compound & space group & case & functional & remark & result \\
\hline
tetragonal CrNbN2 & P4/mmm, No. 123 & (001)-layered antiferromagnetic order & GGA-PBEsol & - & crystal density 7.446 g/cm^3; average nearest-neighbor distance 2.107 Å \\
rhombohedral NbV2MoO6 & R3, No. 146 & - & GGA-PBE & doubtful & highest spin moment of any atom 1.578 μ_B \\